DFT results

Task: estimate the MACE-MPA-0 (machine-learned potential) result for TiSiO₄ in Cmmm.
Answer: V/N 9.3 Å^3/atom